formula	symmetry	method	result
monoclinic C₁₁H₁₃FO₄	No. 5	r²SCAN+rVV10	electron effective mass m_n* (density of states) 8.9 m₀; CB effective density of states at 300 K 6.7e+20 cm^-3; energy separation between the two lowest conduction bands 0.08 eV; m_h 8.2 m₀; DOS effective mass m*_DOS (holes) 11 m₀; hole effective density of states (Nv) at 300 K 9.2e+20 cm^-3
Ba4ZnPu3O12	P-1	r²SCAN shifted to the HSE06 gap	static index of refraction (electronic only) 2.14; high-frequency dielectric constant 4.57; RI at 589 nm 2.25; long-wavelength refractive-index anisotropy 0.111; Δn at 589 nm 0.198; energy at which direct absorption first reaches 1 per micrometre 2.55 eV